DFT results

tetragonal CsKCaBr₄ [No. 107]; r²SCAN + SOC; r2SCAN gap with the coupling 4.85 eV
monoclinic La₄N₂TeSe₂ [No. 12]; r²SCAN + SOC; r2SCAN gap with the coupling 1.21 eV
BaAlBO4 [Cm]; r²SCAN + SOC; r2SCAN gap with the coupling 4.93 eV
RhAsO4 [I41md]; r²SCAN + SOC; r2SCAN gap with the coupling 0.26 eV
triclinic C₁₆H₂₄MgN₂O₈ [No. 2]; r²SCAN + SOC; r2SCAN gap with the coupling 3.78 eV
cubic RaPb₃Cl₈ [No. 221]; r²SCAN + SOC; r2SCAN gap with the coupling 3.16 eV
Ag5Br4F [R3m]; r²SCAN + SOC; r2SCAN gap with the coupling 0.40 eV
C7H10O5 [P21]; r²SCAN + SOC; r2SCAN gap with the coupling 4.64 eV